Computed values

* rhombohedral LiCoO₂(0001)/hexagonal BN(0001) interface: r2SCAN+rVV10 ideal work of separation 0.405 J/m², minimum interfacial distance 2.42 Å, potential step due to the interface dipole -0.0560 eV